{"compound": "polar orthorhombic (Pca21) HfO2", "system": "(111) film at -1% biaxial strain, uniform polarization reversal with the polar and spacer layers swapping roles", "method": "DFT-LDA", "remark": "not checked against measurements; the band's highest image may be no saddle; another path to the same state is lower", "switching barrier E_b [meV per formula unit]": 106.3}
{"compound": "adsorbate-free W(110)", "system": "Si atom (in SiH; bonded to H, and to 3 W of the surface) of reacted SiH4 (split into SiH3 (on W) and H (on W)), 0.88 nm⁻² coverage", "method": "RPBE ΔSCF on r²SCAN+rVV10 geometries", "remark": "not checked against measurements; other products may be lower", "Si 2p3/2 chemical shift from silicon bonded to 4 H in the free SiH4 molecule, vacuum-referenced by adding the adsorbate-free surface's work function [eV]": -2.64}
{"compound": "2H-MoS2", "space_group": "P63/mmc", "system": "C on S's site next to interstitial H, 2H polytype, at the measured lattice, charge -1, atom: Mo with 1 C at 2.11 Å and 5 S at 2.40 to 2.41 Å, 2.1 Å from the defect", "method": "PBEsol ΔSCF on r²SCAN geometries", "remark": "such values missed their lab check, which had only other elements", "Mo 3d binding energy shift with respect to the pristine bulk [eV]": -0.62}
{"compound": "clean ruthenium (0001) surface", "system": "reaction [C6H17N2Si]* + Ru(EtCp)(NC4H4) → EtCp* + [C6H17N2Si]Ru(NC4H4)* (Ru(EtCp)(NC4H4) = (ethylcyclopentadienyl)(pyrrolyl)ruthenium) at a full inhibitor layer of bis(dimethylamino)dimethylsilane (bound by SiMe2(NMe2)2 → SiC6H17N2* + ½ H2; 1.9 per nm²), in-plane cell area 1.57 nm²", "method": "rev-vdW-DF2//r²SCAN+rVV10", "remark": "not checked against measurements; from a constrained structure, not a true saddle", "saddle-point energy relative to the isolated reactants [eV]": 3.67, "barrier height measured from the adsorbed state [eV]": 4.30}
{"compound": "MgO", "space_group": "Fm-3m", "system": "interstitial H next to interstitial H, charge 0, atom: Mg with 6 O at 1.92 to 2.14 Å, 2.6 Å from the defect", "method": "HSE06 ΔSCF on r²SCAN geometries", "remark": "such values missed their lab check, which had only other elements; the frozen core may make Mg's shifts 10 to 20% too large", "Mg 2p binding energy shift with respect to the pristine bulk [eV]": -0.24}
{"compound": "adsorbate-free Co(0001)", "system": "C atom (in C6H5S; bonded to 2 C and S, and to Co of the surface) of reacted PhSH (split into C6H5S (on Co) and H (on Co)), 1.19 nm⁻² coverage", "method": "r²SCAN ΔSCF on r²SCAN+rVV10 geometries", "remark": "its lab check passed, but had no case like this; other products may be lower", "BE(C 1s) relative to the Fermi edge with single-line experimental calibration [eV]": 284.65}
{"compound": "amorphous SiO2 with a methylated surface, used as a model of SiOCH, having 2.8 Si-CH3 and 1.4 OH per square nanometer", "system": "reaction O-H* + Ti(NMe2)4 → O-Ti(NMe2)3* + HNMe2 (Ti(NMe2)4 = tetrakis(dimethylamido)titanium), 1.45 nm² slab cell, gas phase at 10 Pa", "method": "transition-state theory on r²SCAN+rVV10", "remark": "this method missed its lab check on sticking probabilities; an upper limit; no saddle was found; one patch of a glass that a learned potential made; the slab may have a lower form", "log10 of the reactive uptake coefficient at 250 °C": 0.0}
{"compound": "loss of one H atom from adsorbed CH3N(CH)CH3 to the Rh(111) surface, leaving CH3N(C)CH3* and H*", "method": "r²SCAN+rVV10//rev-vdW-DF2", "remark": "not checked against measurements; the slab's lower magnetic state isn't used", "ΔE of reaction with adsorbates at infinite separation [eV]": -0.57}
{"compound": "tantalum(V) nitride (Ta3N5)", "space_group": "Cmcm", "system": "substitutional Ru on the Ta site (RuTa), 8f site, CN = 6 (N), mean bond length 2.09 Å, with elemental-phase reservoirs", "method": "r²SCAN with HSE06 band edges", "remark": "not checked against measurements", "defect formation enthalpy with the Fermi energy at midgap [eV]": 6.03, "ground-state defect charge for E_F − E_V = E_g/2 [e]": 0.00}
{"compound": "MgCp2 adsorbed on bare Mo(110)", "system": "molecular adsorption, coverage 0.89 nm⁻²", "method": "r²SCAN+rVV10", "remark": "partly dissociated, with a bond stretched by over 18%", "length of the shortest adsorbate-to-surface Mg-Mo bond [Å]": 2.80, "length of the shortest adsorbate-to-surface C-Mo bond [Å]": 2.31, "length of the shortest adsorbate-to-surface H-Mo bond [Å]": 2.02, "largest adsorption-induced change in Mg-C bond length [Å]": 1.334, "largest change in C–C bond distance upon adsorption [Å]": 0.064, "largest adsorption-induced change in C-H bond length [Å]": 0.060}
{"compound": "α-beryllium oxide", "system": "H at an interstitial site (H_i), charge state +1", "method": "r2SCAN meta-GGA", "net Bader charge of one oxygen atom located 3.5 Å from the centre of the defect [e]": -1.74, "net Bader charge of one beryllium atom located 3.6 Å from the centre of the defect [e]": 1.72, "net Bader charge of one beryllium atom located 5.3 Å from the centre of the defect [e]": 1.73}
{"compound": "the reaction dmap* → CH3N(CH3)CHCH(CH3)O* + H* on Ni/Si-terminated NiSi(111)", "system": "dmap: 1-dimethylamino-2-propoxide", "method": "optB88-vdW//rev-vdW-DF2", "remark": "the same calculation in rev-vdW-DF2 missed its lab check", "activation energy (E_a) relative to the adsorbed reactant state [eV]": 1.44}
{"compound": "hydroxylated ZrO2(-111) in the monoclinic phase, with 4.5 bridging OH/nm²", "system": "reaction O-H* + MoO2Cl2 → O-MoO2Cl* + HCl at a full inhibitor layer of butanal (bound by butanal + H* → C4H9O*; 3.0 per nm²), 1.33 nm² slab cell, gas phase at 10 Pa", "method": "transition-state theory on HSE06-D3(BJ)//r²SCAN+rVV10", "remark": "not checked against measurements; a lower path may exist; from a constrained structure, not a true saddle; other bonds change too; the top may be a constrained point on the way into the layer; with estimated vibrations", "lg(r_net / s⁻¹) per site, competing pathways excluded, T = 250 °C": 2.4, "lg(r_net / s⁻¹) per site, competing pathways excluded, T = 400 °C": 1.6, "lg(r_net / s⁻¹) per site, competing pathways excluded, T = 550 °C": 1.1}
{"compound": "gas-phase reaction SbCl3(NCMe) → SbCl3 + MeCN", "system": "NCMe: acetonitrile", "method": "PBE0-D3(BJ)", "remark": "not checked against measurements; a ligand is only loosely held", "BDE_298 [kJ mol⁻¹]": 30.0, "ΔS_rxn at 298 K and 1 bar [J/(mol K)]": 117}
{"compound": "beta-MoSi2", "space_group": "P6222", "system": "Ge on Si's site", "method": "DD-RSH-CAM", "remark": "this method missed its lab check", "only stable charge state [e]": 0.00}
{"compound": "bare TiN(100)", "system": "ordered monolayer of the phosphonic acid C12H11O3P (R-PO(OH)2 → RPO3H* + ½ H2, R = biphenyl-4-yl), 4.48 molecules per nm², 2 per cell", "method": "rev-vdW-DF2", "remark": "this kind of calculation missed its lab check; such tilts were far too large", "avg. tail tilt vs. surface normal [degrees]": 29}